DFT-HSE06 predicts that Nb₂NiSi₂ [P4/mbm, no. 127] (remark: without LO-TO splitting) has a maximum zone-center phonon frequency (no LO-TO splitting) of 526 1/cm.
Tersoff (force field) predicts that ordered Ge₀.₇₅Si₀.₂₅ [Pmma, no. 51] (+1.5% biaxial strain in the (010) plane) (remark: without LO-TO splitting) has a maximum zone-center phonon frequency (no LO-TO splitting) of 420 1/cm.
DFT-r2SCAN gives NiAs-type chromium(II) telluride [P6₃/mmc, no. 194] (remark: without LO-TO splitting) a maximum zone-center phonon frequency (no LO-TO splitting) of 204 1/cm.
PET-OMat-S (machine-learned potential) predicts that ordered CdPbSe₀.₅Te₁.₅ [P3m1, no. 156] (remark: without LO-TO splitting) has a maximum zone-center phonon frequency (no LO-TO splitting) of 139 1/cm.
DFT-PBEsol predicts that Al₂GaSb₃ [C222, no. 21] (remark: without LO-TO splitting) has a maximum zone-center phonon frequency (no LO-TO splitting) of 329 1/cm.
DFT-PBEsol predicts that IrSiY₂ [Amm2, no. 38] (+2% uniaxial strain along [001]) (remark: without LO-TO splitting) has a maximum zone-center phonon frequency (no LO-TO splitting) of 331 1/cm.
DFT-r2SCAN gives ordered GaAs₀.₄Sb₀.₆ [I4̄m2, no. 119] (remark: without LO-TO splitting) a maximum zone-center phonon frequency (no LO-TO splitting) of 253 1/cm.
DFT-HSE06 predicts that Ni2AuGa [P4/mmm] (remark: without LO-TO splitting) has a maximum zone-center phonon frequency (no LO-TO splitting) of 238 1/cm.
DFT-r2SCAN predicts that Cu₄KNb₂S₈Tl [Pm, no. 6] (-2% biaxial strain in the (100) plane) (remark: without LO-TO splitting) has a maximum zone-center phonon frequency (no LO-TO splitting) of 449 1/cm.
r2SCAN+D3(BJ) gives CCl₂La₂ [P3̄m1, no. 164] (on the lattice of Gd2CCl2) (remark: without LO-TO splitting) a maximum zone-center phonon frequency (no LO-TO splitting) of 513 1/cm.
DFT-PBEsol gives Ce2O2Te [P-3m1] (remark: without LO-TO splitting) a maximum zone-center phonon frequency (no LO-TO splitting) of 351 1/cm.
DFT-PBEsol gives BaO₈TiV₂ [P3̄m1, no. 164] (remark: without LO-TO splitting) a maximum zone-center phonon frequency (no LO-TO splitting) of 972 1/cm.
r2SCAN+D3(BJ) gives ordered LuI₀.₅Cl₀.₅Br₂ [P1, no. 1] (remark: without LO-TO splitting) a maximum zone-center phonon frequency (no LO-TO splitting) of 241 1/cm.
MACE-MPA-0 (machine-learned potential) predicts that MnAlF5 [Immm] (remark: without LO-TO splitting) has a maximum zone-center phonon frequency (no LO-TO splitting) of 625 1/cm.
DFT-PBEsol predicts that ordered Mg₀.₈Zn₀.₂Se [R3m, no. 160] (+3% uniaxial strain along [1-100]) (remark: without LO-TO splitting) has a maximum zone-center phonon frequency (no LO-TO splitting) of 324 1/cm.
DFT-PBEsol gives TaNbPt3 [Cmcm] (remark: without LO-TO splitting) a maximum zone-center phonon frequency (no LO-TO splitting) of 244 1/cm.
DFT-PBEsol gives ordered AgGaSe₀.₅S₀.₅Te [C2, no. 5] (+1% biaxial strain in the (001) plane) (remark: without LO-TO splitting) a maximum zone-center phonon frequency (no LO-TO splitting) of 307 1/cm.
DFT-r2SCAN predicts that CaI₄Tl₂ [C2/m, no. 12] (at 2 GPa) (remark: without LO-TO splitting) has a maximum zone-center phonon frequency (no LO-TO splitting) of 195 1/cm.
PET-OMat-S+D3(BJ) (machine-learned potential) gives HNaTeZn [R3̄m, no. 166] (remark: without LO-TO splitting) a maximum zone-center phonon frequency (no LO-TO splitting) of 1651 1/cm.
SevenNet-0 (machine-learned potential) predicts that Pb4SSe2Te [R3m] (remark: without LO-TO splitting) has a maximum zone-center phonon frequency (no LO-TO splitting) of 180 1/cm.
DFT-HSE06 gives Ta2VCo2Cu [C2/m] (remark: without LO-TO splitting) a maximum zone-center phonon frequency (no LO-TO splitting) of 355 1/cm.
DFT-r2SCAN gives F₆NiZr [R3̄, no. 148] (remark: without LO-TO splitting) a maximum zone-center phonon frequency (no LO-TO splitting) of 669 1/cm.
DFT-PBEsol predicts that SrCaWMoO8 [I-4] (remark: without LO-TO splitting) has a maximum zone-center phonon frequency (no LO-TO splitting) of 906 1/cm.
DFT-PBEsol predicts that ordered In₀.₁₂₅Ga₀.₃₇₅Al₀.₅As [R3m, no. 160] (on the lattice of InGa3Al4P8) (remark: without LO-TO splitting) has a maximum zone-center phonon frequency (no LO-TO splitting) of 426 1/cm.